Calculated properties

Task: estimate the r²SCAN ΔSCF on r²SCAN+rVV10 geometries result for a surface Mg atom (bonded to 5 O, and to O of the adsorbate; 0.1 Å above the adsorbate-free surface's top heavy atom; one of 2 alike) beside intact adsorbed acetylacetone (enol) on bare MgO(100) (coverage 0.71 per nm²) (remark: at best metastable, as a reacted form is lower).
Answer: magnesium 2p3/2 core-electron binding energy shift (ΔCEBE) from the same level in the substrate 0.57 eV, initial-state contribution to the Mg 2p3/2 core-level shift relative to the substrate peak 0.38 eV and Mg 2p3/2 core-level shift from the substrate line (final-state part only) 0.19 eV